Computed values

We ran binary-encounter-Bethe (BEB) theory on Hartree-Fock orbitals with an ωB97M-V threshold on gaseous ZnMe2(OMe2) (name: (dimethyl ether)dimethylzinc) (remark: not checked against measurements) and found that its electron-impact ionization rate coefficient (Maxwellian electrons, kT = 2 eV) is 3.9e-16 m³/s, its electron-impact ionization rate coefficient (Maxwellian electrons, kT = 3 eV) is 3e-15 m³/s, its electron-impact ionization rate coefficient (Maxwellian electrons, kT = 5 eV) is 2e-14 m³/s and its electron-impact ionization rate coefficient (Maxwellian electrons, kT = 10 eV) is 1e-13 m³/s.
We ran r2SCAN on an In atom (bonded to 5 O and 1 H; to 5 O without the defect; 2.04 Å from the defect) at interstitial H (charge -1; as H on metal; nearest metals In at 1.9 Å, In at 2.0 Å, Ga at 2.8 Å, Ga at 3.2 Å and In at 3.4 Å) in amorphous In-Ga oxide (In:Ga = 3:1) (remark: such values missed their lab check, which had only other elements; a learned potential made the glass; usually not the lowest form at this charge) and found that its quadrupole coupling C_Q of ¹¹⁵In is -165 MHz and its field-gradient asymmetry η is 0.55.
We ran PBEsol on HSE06 geometries on O on N's site next to a vacancy of Ga in wurtzite GaN (P63mc) (charge 0, spin 1, about Cs symmetry, nucleus: N with 3 Ga at 1.87 to 1.88 Å, 3.44 Å from the atom with the most spin) (remark: the ground state is unsure) and found that its isotropic ¹⁴N hyperfine coupling a is 11.7 MHz, its axial ¹⁴N hyperfine coupling b (A∥ = a + 2b) is 6.39 MHz, its quadrupole coupling eQVzz/h of ¹⁴N is 0.36 MHz and its net spin on the atom (in its Voronoi cell) is 0.287 electrons.
We ran r2SCAN + harmonic transition-state theory on a regular Al-O bond near the interface of Al2O3 on Ge(001) (0.9 Å into the amorphous Al2O3 from interface 1, the upper (001) face of Ge against Al2O3, total charge 0, reaction: Al-O + H2 → Al-H + H-O) (remark: one path at one site in one model; only H's modes are counted, with one too many at the saddle; no tunnelling; not checked against measurements) and found that its kinetic isotope effect on the forward rate, hydrogen over deuterium (at 125 °C) is 1.1 and its kinetic isotope effect on the forward rate, hydrogen over deuterium (at 400 °C) is 1.3.
We ran r2SCAN+rVV10 on rescaled rev-vdW-DF2 geometries on one In atom filling a monovacancy 4.0 Å beneath the Rh(110) surface (remark: the same calculation in rev-vdW-DF2 missed its lab check on pure metals) and found that its substitution energy (In taken from gaseous InH3 minus 3/2 H2, Rh returned to solid Rh) is -2.55 eV and its segregation energy (from the like site 5.2 Å deep, negative if this site is favored) is -0.09 eV.
When the gas-phase reaction between MoOCl$_{3}$ and SiH$_{2}$ yielding the insertion product MoO(SiH$_{2}$Cl)Cl$_{2}$ is calculated with PBE0-D3(BJ)//ωB97X-D3(BJ) (remark: the same calculation in ωB97M-V missed its lab check on activation energies), the transition-state enthalpy at 298 K (relative to the separated reactants, doublet path, step 2 of 2) is -234.7 kJ/mol.
When aluminum atoms randomly occupying titanium lattice sites in Al$_{3}$Ti (titanium trialuminide) (No. 139) (D0₂₂-type, defect concentration 12% on the titanium sublattice, 3.1 per 100 sites overall, no phonons, direction-averaged) is calculated with PBEsol + Kubo-Greenwood (remark: not checked against measurements), the residual resistivity is 80.8 μΩ cm and the residual resistivity per defect concentration is 26 μΩ cm per % of sites.
We ran r2SCAN-D4//ωB97X-D3(BJ) on the gas-phase dissociative electron attachment e⁻ + SnCl3(NC4H8) → SnCl2(NC4H8)⁻ + Cl (ligand: pyrrolidino) (remark: not checked against measurements) and found that its thermochemical threshold energy at 0 K is 0.20 eV.
We ran r2SCAN on GaAs (F-43m) (in uniaxial strain normal to (110), lateral lattice held) and found that its in-plane normal stress (along [001], at the highest stress, positive in tension) is 5.43 GPa, its in-plane normal stress (perpendicular to [001] in the plane, at the highest stress, positive in tension) is 2.06 GPa, its shortest Ga-As distance (among the unstrained crystal's neighbours, at the highest stress) is 2.48 Å and its longest Ga-As distance (among the unstrained crystal's neighbours, at the highest stress) is 2.84 Å.
When substitutional carbon on the oxygen site next to a hydrogen interstitial (C$_\text{O}$–H$_\text{i}$) in α-quartz silica (charge 0, spin 1/2, about C1 symmetry, nucleus: O with 2 Si at 1.61 to 1.62 Å, 2.79 Å from the atom with the most spin) is calculated with HSE06, the principal ¹⁷O hyperfine value (smallest in size) is 0.23 MHz, the principal ¹⁷O hyperfine value (middle in size) is 0.27 MHz, the principal ¹⁷O hyperfine value (largest in size) is -10.4 MHz and the core-polarization part of the isotropic ¹⁷O hyperfine coupling is 2.65 MHz.
We ran transition-state theory on HSE06-D3(BJ)//r2SCAN+rVV10 on the reaction O-H* + MoO2Cl2 → O-MoO2Cl* + HCl at a full inhibitor layer of butylamine (bound by BuNH2 + OH* → C4H10N* + H2O; 3.6 per nm²), less one molecule per cell, on amorphous Al$_{2}$O$_{3}$ with 7.2 OH/nm² (10 Pa gas pressure, 1.11 nm² cell) (remark: not checked against measurements; an unconfirmed saddle; one patch of a glass that a learned potential made; the slab has a lower form; with estimated vibrations) and found that its Arrhenius activation energy of the reaction from the adsorbed state (400 °C) is 0.64 eV, its log10 of the rate constant of the reaction from the adsorbed state in s⁻¹ (400 °C) is 8.4, its log10 of the reverse rate constant in s⁻¹ (400 °C) is 8.4 and its log10 of the reaction probability per collision (400 °C) is -0.1.
We ran ωB97M-V//ωB97X-D3(BJ) on gaseous SiClI (name: chloroiodosilylene) and found that its Si 3p share of the extra electron's orbital in the relaxed anion is 83 %, its I 5p share of the extra electron's orbital in the relaxed anion is 8 %, its Cl 3p share of the extra electron's orbital in the relaxed anion is 7 % and its root-mean-square radius of the extra electron's orbital in the relaxed anion is 2.0 Å.